DFT results

Within r2SCAN, GeAs (I41/a) is found to have an energy of formation of 0.09 eV/atom.
Sc₃SiB₆ (Cmcm) was studied in r2SCAN, where its energy of formation equals -0.73 eV/atom.
ordered Rb₀.₀₆₂₅K₀.₁₈₇₅Li₀.₇₅NbO₂ (P3̄m1) was studied in r2SCAN, where its energy of formation equals -2.52 eV/atom.
Within r2SCAN+rVV10, In4SbAsP2 (C2) is found to have an energy of formation of -0.30 eV/atom.
K2Y2Zr3Pt4Sn3Te4 (I-4m2) was studied in r2SCAN+rVV10, where its energy of formation equals -1.22 eV/atom.
Within r2SCAN+rVV10, PdK₂P₂ (Cmcm) is found to have an energy of formation of -0.62 eV/atom.
Within r2SCAN, V₂PtO₆ (P1̄) is found to have an energy of formation of -2.01 eV/atom.
Mo₂NbO₆ (P4₂/mnm) was studied in r2SCAN+rVV10, where its energy of formation equals -2.34 eV/atom.